Simulation summary

Calculations on a Ge dangling bond (backed by two Ge and one Si) near the interface of SiO2 on relaxed Si0.25Ge0.75(001) (0.5 Å into the Si0.25Ge0.75 from interface 2, total charge +1, reaction: Ge-H + H on an anion → bare Ge + H2) with HISS (remark: one path at one site in one model; the same calculation in HSE06 missed its lab check) yield an E(initial) − E(neutral DB) − E(H$_2$, gas) − E(hole at Si$_{0.25}$Ge$_{0.75}$ VBM) of -0.05 eV, a ΔE of the transition state vs. lone neutral DB, free H$_2$ and one hole at E$_{VBM}$(Si$_{0.25}$Ge$_{0.75}$) of 0.48 eV and a product-state energy referenced to the neutral dangling bond alone, gaseous H$_2$ and a hole at the valence band edge of Si$_{0.25}$Ge$_{0.75}$ of 0.25 eV.